DFT results

Crystal  Symmetry  Functional  Mixing energy relative to Cu2HgSiS2Te2 and Cu2HgSiSe2Te2 in the Fmm2 structure [meV atom⁻¹]
Cu2HgSiSeSTe2  Cm  HSE06  -2.375